Q: What does r2SCAN-L give for zincblende beryllium selenide in F-43m (+1.12% shear strain between [001] and [110])?
A: The calculated lowest direct bandgap is 4.676 eV.
In experiments on unstrained BeSe (zincblende, F-43m), the smallest direct gap is 5.5 eV (direct gap at zone centre).

Q: What does B1WC give for ZrTiPt2Si2 in P-4m2 (-2.4% biaxial strain in the (100) plane)?
A: The calculated lowest direct bandgap is 1.921 eV.

Q: What does HSE06 give for SrCsH2F in P4/mmm (+1% biaxial strain in the (001) plane)?
A: The calculated lowest direct bandgap is 3.799 eV.

Task: estimate the r2SCAN result for LuLaS3 in Pnma.
Answer: calculated lowest direct bandgap 2.627 eV